formula	case	theory	remark	electron conductivity effective mass [m_e]	Drude plasma frequency [eV]
MgZnO₂ (Pmc21) with 6.25% of the O sites occupied by H (2.6×10²¹ cm⁻³)	ordered alloy, periodic array of neutral dopants, site beside 2 Mg and 2 Zn, at the undoped r2SCAN lattice, site symmetry m, no spin-orbit coupling	HSE06 on r2SCAN geometries	this method missed its lab check; another form is close in energy, and other methods may prefer it	0.666	2.34